Computed values

crystal & symmetry & theory & cell volume per atom [A^3/atom] \\
\hline
trigonal CoRuAcO6 & P-31m, no. 162 & PET-OMat-S (machine-learned potential) & 13.5 \\